Computed values

[a constant relaxation time in r²SCAN with spin-orbit coupling] HfNiGe (Pnma), temperature: 300, doping: 20: n-type Seebeck coefficient S (CRTA, n = 10²⁰ cm⁻³, T = 300 K) = -49 μV K⁻¹, CRTA Seebeck coefficient α at a p-type carrier density of 10²⁰ cm⁻³ and 300 K = -30 μV K⁻¹
[a constant relaxation time in r²SCAN] CsCuZrSe3 (Cmcm), temperature: 300, doping: 20: n-type Seebeck coefficient S (CRTA, n = 10²⁰ cm⁻³, T = 300 K) = -228 μV K⁻¹, CRTA Seebeck coefficient α at a p-type carrier density of 10²⁰ cm⁻³ and 300 K = 107 μV K⁻¹